DFT results

Crystal	Space group	Method	Remark	Enthalpy of mixing ΔH_mix from the I4/mmm end members Fe5Ir4 and Cr5Ir4 [meV atom⁻¹]
Cr4FeIr4	Imm2	MACE-MPA-0 (machine-learned potential)	doubtful: the cell and its end members may not have kept one structure	-12.12